PBEsol predicts that a neutral vacancy on the rubidium sublattice (VRb) (14-fold site) in Rb5NaO2Te [P4/mmm, no. 123] (36-atom supercell) has a calculated widest gap near the Fermi level of 0.832 eV and a calculated gap between filled and empty levels of 0.000 eV. r2SCAN gives Cu2InAlO4 [P2/m] a calculated widest gap near the Fermi level of 1.401 eV and a calculated gap between filled and empty levels of 1.401 eV. HSE06 predicts that an oxygen-on-nitrogen substitution (ON) (3-fold site) in NaHf2N3 [P-3m1, no. 164] (8.33% O doping) has a calculated widest gap near the Fermi level of 2.440 eV and a calculated gap between filled and empty levels of 0.000 eV. In experiments on undoped Ga0.25Al0.75As (alloy, F-43m), the band gap is 2.0 eV (300 K, indirect, Schottky barrier photoresponse). HSE06 predicts that Ge substituting for Ga (site 1 of 2) in GaAl3As4 [Cm] (1 in 4) (remark: doubtful) has a calculated widest gap near the Fermi level of 1.038 eV, a net spin moment of the cell of 0.000 μB and a largest spin moment on one atom of 0.000 μB. PBEsol0 gives RbCuO [I4/mmm, no. 139] a calculated widest gap near the Fermi level of 3.418 eV and a calculated gap between filled and empty levels of 3.418 eV. EV93 gives In5AlAs6 [Pm, no. 6] a calculated widest gap near the Fermi level of 0.518 eV and a calculated gap between filled and empty levels of 0.518 eV. mBEEF predicts that delafossite LaCuO2 [R-3m] has a calculated widest gap near the Fermi level of 3.080 eV and a calculated gap between filled and empty levels of 3.080 eV. LDA gives neutral interstitial oxygen (O_i) in Lu2ScAlO6 [R3, no. 146] (40-atom supercell) a calculated widest gap near the Fermi level of 3.412 eV and a calculated gap between filled and empty levels of 3.412 eV. r2SCAN+D4 predicts that a chlorine-on-selenium substitution (ClSe) (site 2 of 2) in LaCu2BiO2Se2 [P4mm, no. 99] (substituted fraction x = 1/8) has a calculated widest gap near the Fermi level of 0.227 eV and a calculated gap between filled and empty levels of 0.000 eV. As measured, undoped MgTe (phase not stated) has a band gap of 3.49 eV. HSE06 gives a selenium-on-tellurium substitution (SeTe) (site 1 of 3) in MgTe [R3m, no. 160] (substituted fraction x = 1/21) a calculated widest gap near the Fermi level of 3.253 eV and a calculated gap between filled and empty levels of 3.253 eV. optPBE-vdW gives a neutral bismuth antisite on the molybdenum site (BiMo) (5-fold site) in CuBiMo2O8 [P1, no. 1] (36-atom supercell) (remark: doubtful: the moment doesn't fit the electron count, so bands are partly filled on this k-mesh) a calculated widest gap near the Fermi level of 0.868 eV and a calculated gap between filled and empty levels of 0.000 eV. HSE06 predicts that N substituting for O (next to 4 In) in In3AlO6 [P-6m2] (1 in 18) has a calculated widest gap near the Fermi level of 1.608 eV, a calculated gap between filled and empty levels of 1.608 eV, a net spin moment of the cell of 1 μB and a largest spin moment on one atom of 0.514 μB.